Calculated properties

PBEsol+D3(BJ) run on Rb6SeTe5 in P31m (remark: doubtful: it includes the strain energy of another functional's geometry) finished: energy of mixing from RbSe and RbTe in the P-62m structure = 2.063 meV/atom
DFT (PBEsol) run on Rb3SeTe2 in P3 (remark: doubtful: the cell and its end members may not have kept one structure) finished: energy of mixing from RbSe and RbTe in the P-62m structure = 6.938 meV/atom